At the r2SCAN meta-GGA level, a (11-20) slab of HfZrNbN3 (P3m1) (6.3 Å film) shows a work function of 2.92 eV.

At the DFT (PBEsol) level, the (10-10) surface of hcp Mg (P63/mmc) (22.0 Å film) shows a work function of 3.67 eV. Experiment gives Mg (P63/mmc) a work function of 3.6 eV (thermionic or photoelectric).

According to r2SCAN meta-GGA, a (0001) slab of Li3Ga2 (R-3m) (9.2 Å film) has a work function of 4.31 eV.

According to DFT (PBEsol), a (110) slab of PtNiCuAl3 (P4mm) (8.4 Å film) has a work function of 4.73 eV.